formula	space group	system	functional	remark	result
ordered Hf0.25Zr0.75S1.5Se0.5	Cm, no. 8	-	HSE06+D3(BJ)	-	calculated width of the largest electronic gap close to E_F 1.052 eV; calculated HOMO-LUMO energy gap ΔE_HL 1.052 eV
Br10Cs4IrRh	I4/mmm, no. 139	-	optB88-vdW	doubtful: it includes the strain energy of another functional's geometry	excess enthalpy over a mechanical mixture of P4/mmm Cs2RhBr5 and P4/mmm Cs2IrBr5 -2.347 meV atom⁻¹
Rh12Sb3V	Im-3m, no. 229	-	PET-OMAD-S (machine-learned potential)	-	Hill shear modulus 105.4 GPa; polycrystalline Young's modulus (Hill) 273.0 GPa; highest Gamma-point phonon wavenumber of the calculated cell 232.7 cm⁻¹; excess enthalpy over a mechanical mixture of Pm-3m VRh3 and Pm-3m SbRh3 0.051 meV atom⁻¹; Voigt-Reuss-Hill Poisson ratio ν_VRH 0.294; longitudinal wave velocity of the polycrystalline aggregate 5.532 km/s
La4OZn2	I4/mmm, no. 139	-	LDA	-	calculated VBM–CBM gap 0.00 eV
CuFe2Rh3(10-10) surface	P-3m1, no. 164	10.8 Å film	HSE06	-	total magnetic moment per atom 1.66 μ_B/atom
Pt4NiCu4	I4/mmm	(001) surface, 7.3 Å film	PBEsol	-	WF 5.22 eV
Al4CoRu3	P4/mmm, no. 123	Pt on the Co site, 1 in 4	r2SCAN	-	length of lattice vector a 2.964 angstrom; cell parameter along the c axis 11.83 angstrom; average of the 8 shortest interatomic distances from the doping site 2.601 angstrom; relative change in volume per atom 1.327 %
Fe5GeNi6(001) surface	Immm, no. 71	5.2 Å film	PBEsol+DMFT	-	calculated VBM–CBM gap 0.00 eV
Ni2Ta3	I4/mmm, no. 139	neutral missing Ta atom (13-fold site), 25-atom cell, Ta-rich	PBEsol	-	formation energy E_f 3.45 eV
S4SnW	C2/m, no. 12	nanosheet, 2 layers	rev-vdW-DF2	doubtful	WF 6.07 eV
Al3Ga2Zn2(100) surface	C2/m, no. 12	11.4 Å film	PBEsol	-	calculated VBM–CBM gap 0.00 eV
Co3Fe4Ni2Pt	P4mm, no. 99	-	r2SCAN	-	total magnetic moment per atom 1.94 μ_B/atom